Computed values

organosilicate glass (SiCOH) with two methyl groups to three Si (modelled as Si27C18O45H54), reaction Si-O + HBr → Si-Br + H-O of one molecule with one Si-O bond, lowest found in a search over such bonds by r2SCAN on r2SCAN+rVV10 geometries (remark: barely checked against measurements; the glass is a bond-switching model; probably about 0.2 eV too low, to judge by coupled cluster on molecules) => transition-state energy relative to the gas-phase molecule and pristine glass 1.01 eV
fragmentation of the cyclic adsorbate C(CH₂CH₃)(SiH)CHCHCHCH into ethyl-Cp and SiH adspecies on the silicon-terminated (111) facet of CoSi₂ by harmonic transition-state theory on optB88-vdW//rev-vdW-DF2 (remark: the same calculation in rev-vdW-DF2 missed its lab check on barriers; the barrier may be too low, as DFT didn't follow the whole path) => log10 of the forward rate coefficient in s⁻¹ at 200 °C 5.3, log10 of the forward rate coefficient in s⁻¹ at 300 °C 6.5, log10 of the forward rate coefficient in s⁻¹ at 400 °C 7.4, lg(k_rev/s⁻¹) at 300 °C, site-normalised, unit coverages 7.3
amorphous indium zinc oxide with an atomic In:Zn ratio of 1:1, O atom (bonded to 4 In; 2.89 Å from the defect) at an O vacancy holding two H (charge +2; as one H on metal and a hydroxyl; the missing O was bonded to 4 In; nearest metals In at 2.0 Å, In at 2.1 Å, In at 2.4 Å, In at 2.6 Å and In at 3.5 Å) by HSE06 on r2SCAN geometries (remark: such values missed their lab check; a learned potential made the glass; the sign means little, as η is near 1) => nuclear quadrupole coupling constant C_Q of ¹⁷O 1.23 MHz
Al(CH₃)₃* + MoF₆* → Al(CH₃)₃F* + MoF₅* on Mo(110) by optB88-vdW//rev-vdW-DF2 (remark: this method puts whole depositions too far uphill; an adsorbed state has a lower form, perhaps behind a barrier) => reaction energy for separately adsorbed reactants and products -1.71 eV
gas-phase reaction Hf(CH3O)3Cp + Si(NH2)4 → Hf(CH3O)3(NH2) + Si(NH2)3(cyclo[CHCHCHCHCH]), second reactant: a molecular model of an amino group; surface modeled: silicon nitride by ωB97M-V//ωB97X-D3(BJ) (remark: not checked against measurements) => enthalpy change of the reaction at 298 K 129.4 kJ mol⁻¹, Gibbs free energy of reaction at 100 °C and 1 bar 110.2 kJ mol⁻¹, Gibbs free energy of reaction at 200 °C and 1 bar 105.7 kJ mol⁻¹, Gibbs free energy of reaction at 300 °C and 1 bar 101.3 kJ mol⁻¹, Gibbs free energy of reaction at 400 °C and 1 bar 96.9 kJ mol⁻¹
bare (111)-oriented rhodium surface, surface Rh atom (bonded to 9 Rh, and to C of the adsorbate; 0.1 Å above the adsorbate-free surface's top heavy atom) beside intact adsorbed CF3, at a coverage of 1.01/nm² by RPBE ΔSCF on r2SCAN+rVV10 geometries (remark: its lab check passed, but had no case like this) => BE(Rh 3d5/2) relative to the Fermi edge with single-line experimental calibration 307.21 eV, ΔBE(Rh 3d5/2) vs. the substrate peak -0.01 eV
amorphous indium zinc oxide with an atomic In:Zn ratio of 1:3, Zn atom (bonded to 3 O and 1 H; to 4 O without the defect; 1.76 Å from the defect) at interstitial H (charge -1; as H on metal; nearest metals Zn at 1.6 Å, Zn at 1.8 Å, In at 2.2 Å, Zn at 2.6 Å and Zn at 3.4 Å) by r2SCAN meta-GGA (remark: not checked against measurements; a learned potential made the glass; usually not the lowest form at this charge; includes a lasting rearrangement of the glass; without the cell's charged background, about 0.2 eV higher per unit of positive charge; with the core hole its sign may differ) => Zn 1s XPS binding energy shift (initial-state approximation) referenced to the mean of all Zn sites in the defect-free film 0.47 eV, defect-induced initial-state shift in the Zn 1s binding energy of the same atom -0.07 eV
a-Si₃N₄ slab terminated by NH₂ (4.3 nm⁻²) and NH (4.3 nm⁻²), reaction N-H* + SiMe3Cl → N-SiMe3* + HCl (SiMe3Cl = chlorotrimethylsilane), 1.16 nm² supercell by optB88-vdW//r2SCAN+rVV10 (remark: r2SCAN+rVV10 missed its lab check on barriers; its edge-sharing tetrahedra may be unusually reactive; one patch of a glass that a learned potential made; the slab has a lower form) => energy barrier with respect to the adsorbed state 0.92 eV, apparent barrier (transition state vs. separated reactants) 0.25 eV
coherent, periodic (110) multilayer of perovskite-phase SrTiO₃ and CaZrO₃, 1/1 cation-layer stacking, stress-free by GGA-PBEsol (remark: not checked against measurements) => formation energy relative to 0.5 perovskite SrTiO₃ + 0.5 perovskite CaZrO₃ 94.9 meV per formula unit
gas-phase ion-pair formation e⁻ + MeSH → CH2SH⁺ + H⁻ + e⁻, parent molecule: methanethiol by B2GP-PLYP-D3(BJ)//ωB97X-D3(BJ) (remark: not checked against measurements) => thermochemical reaction threshold ΔE(0 K) 10.95 eV
the aqueous cleavage of the Si-N bond of Si(NH2)2(OH)-NH2 (a cluster model of silicon nitride) by H3PO4, 3 further explicit waters, etchant at 1 mol/L, associative path by ωB97M-V/SMD//B3LYP-D4 (remark: this method missed its lab check) => Gibbs free energy of the reactant complex relative to the separated reactants at 25 °C -10.4 kJ mol⁻¹, ΔG‡(TS1) vs. separated reactants (Si–O formation + H transfer, 25 °C) 5.1 kJ mol⁻¹, Gibbs free energy of the first intermediate (adduct) relative to the separated reactants at 25 °C -73.4 kJ mol⁻¹, Gibbs energy ΔG of the 2nd intermediate (addition complex) relative to the infinitely separated reactants at 25 °C -73.7 kJ mol⁻¹, relative free energy of TS2 at 25 °C (Si-N cleavage, separated reactants taken as zero) -31.4 kJ mol⁻¹, product-complex free energy at 25 °C, referenced to the free reactants -73.5 kJ mol⁻¹
amorphous indium gallium oxide with an atomic In:Ga ratio of 1:2, In atom (with a share of the trapped electrons; neighbours O at 2.12, 2.17, 2.26 and 2.37 Å; nearest metal In at 2.77 Å; 2.68 Å from the defect) at interstitial H (charge -1; as a hydroxyl; nearest metals Ga at 2.3 Å, Ga at 2.5 Å, In at 2.7 Å, Ga at 2.9 Å and In at 3.1 Å) by LAK ΔSCF on r2SCAN geometries (remark: not checked against measurements; a learned potential made the glass; metals trap two of the electrons, and in HSE06 such forms are almost never as stable as charge +1; without the cell's charged background, about 0.2 eV higher per unit of positive charge) => In 3d chemical shift in binding energy, referenced to the average of all In sites in the defect-free film -0.10 eV
amorphous In-Ga-Zn oxide (In:Ga:Zn = 5:1:3), O atom (bonded to 2 In and 2 Zn; 3.22 Å from the defect) at an O vacancy holding one H (charge -1; as H on metal; the missing O was bonded to 1 Ga and 2 Zn; nearest metals In at 1.6 Å, In at 1.8 Å, Zn at 1.9 Å, Zn at 3.5 Å and In at 3.6 Å) by r2SCAN meta-GGA (remark: not checked against measurements; a learned potential made the glass; it may ionize in a larger cell; metals trap two of the electrons, and in HSE06 such forms are almost never as stable as charge +1; without the cell's charged background, about 0.2 eV higher per unit of positive charge; with the core hole its sign may differ) => O 1s XPS binding energy shift (initial-state approximation) referenced to the mean of all O sites in the defect-free film 0.25 eV, defect-induced initial-state shift in the O 1s binding energy of the same atom 0.00 eV
Cl-on-N defect at an inner N position in a single layer of MoSi₂N₄ in vacuum by HSE06 hybrid DFT => lowest-energy charge state for a mid-gap Fermi level 0.00 e, maximum stable defect charge q_max 1 e, lowest stable charge state 0.00 e
amorphous SiO₂ surface bearing 4.1 OH groups per nm², Mo(CO)6 adsorbed on a full inhibitor layer of butyl(dimethylamino)dimethylsilane (bound by SiMe2(nBu)(NMe2) + H* → SiC6H15* + C2H7N; 2.1 per nm²), less one molecule per cell,, 1.45 nm² supercell by rev-vdW-DF2//r2SCAN+rVV10 (remark: not checked against measurements; one patch of a glass that a learned potential made; the slab has a lower form) => non-dissociative adsorption energy (negative if bound) -0.47 eV
O-precovered Ru(0001) (0.25 ML, hcp sites, 2×2), C atom (bonded to H, C and S, and to O of the surface) of intact adsorbed thiophene, at a coverage of 0.99/nm² by RPBE ΔSCF on r2SCAN+rVV10 geometries (remark: not checked against measurements; partly dissociated, with a bond stretched by over 18%; a bond of the surface opens) => core-level C 1s binding-energy shift (relative to C bonded to H, C and S in gaseous thiophene, after adding the adsorbate-free surface's work function) 0.02 eV
one H substituting for O in amorphous Ga₂O₃, q = 0, d(H–Ga) = 1.75 Å, 1.78 Å, d_min(H···O) = 2.38 Å by r2SCAN meta-GGA (remark: a learned potential made the glass) => Bader charge of H -0.48 e
2H-tungsten(IV) sulfide (P6₃/mmc), Oᵢ center by r2SCAN+rVV10 => net atomic charge of O from Bader analysis, defect charge state 0 -1.26 e
CH₃CO* dissociation to CH₃C* + O* on the NiSi(111) surface exposing both Ni and Si by r2SCAN+rVV10//rev-vdW-DF2 (remark: the same calculation in rev-vdW-DF2 missed its lab check) => forward activation barrier from the adsorbed reactant 0.60 eV
Si-terminated tetragonal MoSi₂(112) with subsurface interstitial F, fluorine overlayer of 4.8 atoms/nm² (4 per cell), most loosely bound atom at its most stable interstitial site 2.15–4.3 Å deep, others left adsorbed by rev-vdW-DF2 (remark: metastable, as a structure with a displaced host atom lies lower) => F z-coordinate relative to the top atoms of the clean slab (positive towards vacuum) -5.00 Å, F–Si NN distance 1.81 Å, F–Mo NN distance 2.14 Å, d(F–F) to the nearest other atom of the adlayer 7.15 Å, Bader charge on F -0.92 e
In₂O₃ in the amorphous phase, O atom (bonded to 3 In; 2.55 Å from the defect) at an O vacancy holding two H (charge +2; as one H on metal and a hydroxyl; the missing O was bonded to 4 In; nearest metals In at 1.9 Å, In at 2.2 Å, In at 2.3 Å, In at 2.5 Å and In at 3.7 Å) by r2SCAN meta-GGA (remark: not checked against measurements; a learned potential made the glass; without the cell's charged background, about 0.2 eV higher per unit of positive charge; with the core hole its sign may differ) => O 1s XPS binding energy shift (initial-state approximation) referenced to the mean of all O sites in the defect-free film -0.11 eV, defect-induced initial-state shift in the O 1s binding energy of the same atom 0.18 eV
W (110), bare, MoCl5 adsorbed on a full inhibitor layer of 1-hexene (bound by BuCHCH2 → C6H11* + ½ H2; 3.4 per nm²), 1.48 nm² supercell by rev-vdW-DF2//r2SCAN+rVV10 (remark: not checked against measurements; it binds more strongly between the inhibitors; the adsorbed precursor is ionized, so this holds only at about one per cell) => non-dissociative adsorption energy (negative if bound) -1.87 eV
interstitial hydrogen close to the interface between Al₂O₃ and GaN(0001), 2.0 Å into the amorphous Al2O3 from interface 2, the N face, (000-1), of GaN against Al2O3, bonded to 1 O at charge +1, bonded to 2 Al at charge -1, Fermi level at the VBM of GaN, against H2 molecules by HSE06 hybrid DFT (remark: one site in one model; not checked against measurements) => formation energy of the +1 charge state -1.62 eV, formation energy of the 0 charge state 2.55 eV
aqueous SiH₂(GeH₃)-GeH₃ + OH⁻ reaction (Si–Ge cleavage, SiGe cluster model), associative attack at 1 molar etchant, with 3 more water molecules included explicitly by ωB97M-V/C-PCM//B3LYP-D4 (remark: this method missed its lab check; ωB97M-V's barriers for Ge and SiGe are far above those from measured etch rates) => ΔG‡ at 25 °C (maximum rise in G from the reactants or any prior minimum) 44.1 kJ mol⁻¹, log10 of the pseudo-first-order Eyring rate constant per bond in s⁻¹ at 25 °C and 1 mol/L etchant 5.1